Calculations on wurtzite BeO doped with 50% Zn on the cation sites (stress-free, one quasi-random Be24Zn24O48 cell, single domain) with hybrid DFT (HSE06) (remark: not checked against measurements) yield a piezoelectric constant e33 of 1.05 C/m², a piezoelectric constant e31 of -0.39 C/m², a piezoelectric constant e15 of -0.16 C/m² and a piezoelectric constant e31,f of a clamped film of -0.79 C/m². Calculations on wurtzite AlN alloyed with Mg and Mo at 6.25% and 2.08% of the cation sites, respectively (stress-free, one quasi-random Al44Mg3MoN48 cell, single domain) with DFT (r2SCAN) (remark: not checked against measurements) yield a piezoelectric constant e33 of 1.60 C/m², a piezoelectric constant e31 of -0.59 C/m², a piezoelectric constant e15 of -0.28 C/m² and a piezoelectric constant e31,f of a clamped film of -1.09 C/m².